When FeScNbO$_6$ [P1] (element: Li) is calculated with derived from the filling of voids (a learned potential's choice of filling), the specific capacity Q at full Li insertion is 90 mAh/g. We ran r2SCAN+rVV10 on CaOs2Si2 [I4/mmm] and found that its E$_f$ is -0.57 eV/atom. When SmRhBi [F-43m] is calculated with PBE, the V/N is 25.7 Å³/atom. We ran r2SCAN+rVV10 on Na$_5$InS$_4$ [P2$_1$2$_1$2] and found that its V/N is 23.9 Å³/atom.